Calculated properties

SrAg$_{8}$Ga$_{4}$ [C2/m, monoclinic], neutral gallium monovacancy, 26-atom supercell, referenced to the pure elements by r2SCAN -> defect formation enthalpy ΔH$_{f}$ 0.77 eV
Hf$_{2}$SnSe$_{6}$ [C2/m, monoclinic], neutral selenium interstitial, 27-atom supercell, referenced to the pure elements by r²SCAN+D3(BJ) -> defect formation enthalpy ΔH$_{f}$ 1.83 eV